DFT results

Crystal & Space group & Theory & Result \\
\hline
orthorhombic In3IrRh2 & #65 & r²SCAN & reflectance (450 nm) 42 %; reflectance (550 nm) 47 %; reflectance (633 nm) 51 %; reflectance (650 nm) 51 % \\
Y6Si2TeSe3 & C2/m & r2SCAN+rVV10 & colour CIELAB (L*) 63; colour CIELAB (a*) 2; colour CIELAB (b*) 0.00; colour CIELAB (C*) 2 \\